Within PBEsol, Sn5InO3F3Br3 (P1, no. 1) (dopants on mutually distant sites) is found to have an a-axis lattice constant of 8.014 Å, a unit-cell parameter b of 9.013 Å, a unit-cell edge length c of 8.949 Å and a minimum In–In separation of 5.321 Å. Within PBEsol+DMFT, the (110) facet of Mn2TaGe (Fm-3m, no. 225) (t_film = 4.2 Å) is found to have a maximum dynamically screened moment of a d shell in the paramagnetic state of 2.260 Bohr magnetons and a largest instantaneous d-shell magnetic moment of 2.858 Bohr magnetons. Within r2SCAN0, the point defect Pd(Si) in orthorhombic BeSiN2 (Pna2_1, no. 33) (site fraction 1/16) is found to have a calculated width of the largest electronic gap close to EF of 3.575 eV, a calculated E_LUMO − E_HOMO of 2.514 eV, a net magnetic moment of the simulation cell (spin only) of 2 Bohr magnetons and a maximum site-projected spin moment of 0.659 Bohr magnetons. BiSrBaF2 (I4mm, no. 107) was studied in PBEsol, where its DOS near EF (about ±0.4 eV) equals 0.178 states/eV per atom. Within PBEsol, the (101) facet of MoV8 (I4/mmm, no. 139) (t_film = 5.6 Å) is found to have a surface energy σ of 2.99 J/m2. Cd6S5Se (C222) was studied in r2SCAN, where its calculated width of the largest electronic gap close to EF equals 1.436 eV and its calculated E_LUMO − E_HOMO equals 1.436 eV. The (100) facet of FeSnMgF6 (C2, no. 5) (t_film = 7.9 Å) was studied in HSE12s, where its valence band maximum below the vacuum level equals 6.43 eV. The (101) surface of Ti4VGa3 (I4/mcm) (11.0 Å film) was studied in PET-OMat-S (machine-learned potential), where its surface energy σ equals 1.80 J/m2. The point defect Re(Mg) in chalcopyrite MgSiP2 (Re doping level: 10%) was studied in r2SCAN, where its net magnetic moment of the simulation cell (spin only) equals 1 Bohr magnetons and its maximum site-projected spin moment equals 0.371 Bohr magnetons. Within EAM (force field), the (100) facet of Cu2AgMg (I4/mmm, no. 139) (t_film = 7.7 Å) is found to have a surface energy σ of 0.91 J/m2. Within rev-vdW-DF2, TiBrClI (P2_1/m, no. 11) is found to have an energy of mixing ΔE_mix (reference states: TiBr2I and TiCl2I, both in space group Cmcm) of -1.587 meV per atom. Within PBEsol, the point defect Pt(Ni) in NiMnP (P-62m, no. 189) (Pt doping level: 16.7%) is found to have an a-axis lattice constant of 5.874 Å, a unit-cell edge length c of 3.442 Å, an average distance from the dopant site to its 4 nearest neighbors of 2.352 Å and an atomic volume change ΔΩ/Ω0 of 3.939 %.